Simulation summary

1. tetragonal SrNi₂B₂ (strontium nickel boride) (space group I4/mmm, tetragonal), (001) surface, another termination, nonmagnetic calculation: r²SCAN surface energy 1.43 J/m²
2. hexagonal Th-Au compound ThAu₂ (0001) surface (space group P6/mmm, hexagonal): r²SCAN surface energy 1.17 J/m²
3. CsCa(CN)3 (space group Fm-3m), (311) surface: r2SCAN+rVV10 surface energy 0.38 J/m²
4. ThCr2Si2-type SrPd₂Sb₂ (116) surface: r2SCAN+rVV10 surface energy 0.81 J/m²
5. hexagonal lithium barium phosphate (LiBaPO₄) (space group P6₃, hexagonal), (101̄0) surface, a different cut: r²SCAN surface energy 1.11 J/m²
6. cubic Pt-Al compound Pt₂Al (100) surface (space group Fm3̄m, cubic): GGA-PBE surface energy 1.89 J/m²
7. Hf2N (space group P-3m1), (01-11) surface: r²SCAN surface energy 1.81 J/m²
8. B19 MoIr (100) surface: r²SCAN surface energy 2.68 J/m²
9. tetragonal Ca1 Ge2 H1 Hf2 (001) surface (space group P4̄m2, tetragonal), a different cut: GGA-PBE (remark: perhaps lowered by a distortion) surface energy 0.28 J/m²
10. tetragonal CsZr₂Sn₂Te₂ (cesium zirconium tin telluride) (space group I4/mmm, tetragonal), (001) surface: r²SCAN surface energy 0.25 J/m²
11. L12 LiAu₃ (221) surface: GGA-PBE surface energy 0.84 J/m²
12. hexagonal CaCdSi (calcium cadmium silicide) (space group P6₃/mmc, hexagonal), (0001) surface: r²SCAN surface energy 0.81 J/m²
13. tetragonal YNi₂Ge₂ (yttrium nickel germanide) (space group I4/mmm, tetragonal), (103) surface, nonmagnetic calculation: r²SCAN surface energy 1.21 J/m²
14. tetragonal Rh-Pb compound RhPb₂ (110) surface (space group I4/mcm, tetragonal): GGA-PBE surface energy 0.44 J/m²
15. orthorhombic Ti₃Pt₁₁H₂ (titanium platinum hydride) (space group C222, orthorhombic), (010) surface, a different cut: r²SCAN surface energy 0.93 J/m²
16. cubic V-Ga compound VGa₄ (110) surface (space group Im3̄m, cubic), a different cut: r²SCAN surface energy 1.10 J/m²
17. orthorhombic IrPtGe (iridium platinum germanide) (space group Pnma, orthorhombic), (001) surface: r²SCAN surface energy 1.84 J/m²
18. Mg2Ga (space group I4/mmm), (115) surface: r²SCAN (remark: perhaps lowered by a distortion) surface energy 0.64 J/m²
19. tetragonal B2 C3 Rh2 Th3 (112) surface (space group I4/mmm, tetragonal): r²SCAN surface energy 1.47 J/m²
20. cubic Zr-Zn-Al compound ZrZn₂Al (331) surface (space group Fm3̄m, cubic): GGA-PBE surface energy 0.63 J/m²
21. orthorhombic K-Pt compound KPt (110) surface (space group Cmcm, orthorhombic): GGA-PBE surface energy 0.28 J/m²
22. cubic SrPtP (strontium platinum phosphide) (space group P2₁3, cubic), (110) surface: r²SCAN surface energy 0.88 J/m²
23. V3Pt (space group Pm-3m), (111) surface: GGA-PBE surface energy 2.34 J/m²
24. KAg2 (space group P63/mmc), (0001) surface: r²SCAN surface energy 0.37 J/m²
25. anti-NiAs-type rhodium monoboride (101̄2) surface: r²SCAN surface energy 1.97 J/m²
26. LiMgPtIn (space group F-43m), (331) surface: r2SCAN+rVV10 surface energy 1.22 J/m²
27. PaIr3Be (space group Pm-3m), (111) surface: r²SCAN surface energy 1.57 J/m²
28. half-Heusler NbRhSn (100) surface: r2SCAN+rVV10 surface energy 2.47 J/m²
29. cubic AlAc₄Te₃ (aluminum actinium telluride) (space group Pm3̄m, cubic), (310) surface: r2SCAN+rVV10 surface energy 0.80 J/m²
30. tetragonal LaAlSi (lanthanum aluminum silicide) (space group I4₁md, tetragonal), (110) surface: r²SCAN surface energy 1.13 J/m²
31. orthorhombic Ac₃PtGe₂ (actinium platinum germanide) (space group Pnma, orthorhombic), (101) surface: r²SCAN surface energy 0.64 J/m²
32. NbIrPt (space group Imm2), (001) surface: r²SCAN surface energy 2.43 J/m²